Compound & Case & Method & Ionization energy [eV] \\
\hline
Si5C3 & sheet & PBE & 4.8 \\